Simulation summary

| Crystal | Space group | System | Theory | Calculated smallest direct gap [eV] |
|---|---|---|---|---|
| Cs2HgGeS4 | C2, #5 | lattice fixed to that of Cs2HgSnS4 | DFT (r2SCAN) | 2.312 |